Formula; Space group; Functional; Density of states N(E) averaged over approximately EF ± 0.4 eV [states/eV per atom]
V4AuC2S; P-6m2; r2SCAN; 0.634